At the r²SCAN+U level, Bi2FeTa3O12 (space group Pc) shows a lowest zone-centre optical mode frequency of 34 cm^-1.

According to r²SCAN+U, TiV2O6 (space group P42/mnm) has a lowest zone-centre optical mode frequency of -170 cm^-1.

According to r²SCAN+rVV10, KNaSb2Se4 (space group P1) has a lowest zone-centre optical mode frequency of 37 cm^-1 and a highest Γ-point phonon frequency including LO–TO splitting of 260 cm^-1.

At the r²SCAN+U level, trirutile CoTa2O6 shows a lowest zone-centre optical mode frequency of 32 cm^-1.

According to r²SCAN+rVV10, Li2MgSn2Te4 (space group R-3m) has a lowest zone-centre optical mode frequency of 38 cm^-1, a highest Γ-point phonon frequency including LO–TO splitting of 336 cm^-1 and an average frequency ω_avg of the polar lattice vibrations of 58 cm^-1.

According to r²SCAN+rVV10, Rb2ZrAs2 (space group Ibam) has a lowest zone-centre optical mode frequency of 44 cm^-1 and a highest Γ-point phonon frequency including LO–TO splitting of 295 cm^-1.

At the r²SCAN+U level, Cu2MnTi2O8 (space group C2/m) shows a lowest zone-centre optical mode frequency of 101 cm^-1.

At the r²SCAN+rVV10 level, InGeP (space group Pmn21) shows a lowest zone-centre optical mode frequency of 51 cm^-1, a highest Γ-point phonon frequency including LO–TO splitting of 363 cm^-1 and an inverse effective dielectric constant (1/ε_∞ − 1/ε_0) of 0.0122.

According to r²SCAN+U, NiNb2O6 (space group P42/mnm) has a lowest zone-centre optical mode frequency of -101 cm^-1.

At the r²SCAN+U level, BiFe2SbO6 (space group R3) shows a lowest zone-centre optical mode frequency of 68 cm^-1.

According to r²SCAN+U, Ni2SiO4 spinel has a lowest zone-centre optical mode frequency of 169 cm^-1.

According to r²SCAN+U, TbFeO3 (space group R3c) has a lowest zone-centre optical mode frequency of 123 cm^-1.

At the r²SCAN+U level, GdFeO3 (space group Pnma) shows a lowest zone-centre optical mode frequency of 83 cm^-1.